formula & functional & remark & log10 of an upper bound on the high-pressure rate constant in s⁻¹ (200 °C) & log10 of an upper bound on the high-pressure rate constant in s⁻¹ (300 °C) & log10 of an upper bound on the high-pressure rate constant in s⁻¹ (400 °C) \\
\hline
gas-phase reaction WO2(NMe2)2 → WO2(NMe2) + NMe2 & a collision-limit estimate on ωB97M-V//PBE0-D3(BJ) & not checked against measurements & -19.6 & -12.6 & -7.8 \\